Calculated properties

The [1-10] step on the (110) surface of cubic Rh (Fm-3m, no. 225) (unreconstructed, one layer high) was studied in r2SCAN+rVV10 on rescaled PBEsol geometries (remark: not checked against measurements; not converged with the slab's thickness or the k-mesh; run without spin, though a magnetic state lies lower; not resolved from the numerical error), where its step-step repulsion coefficient A (in an energy per length of A/w² for terraces of width w) equals 96 meV Å.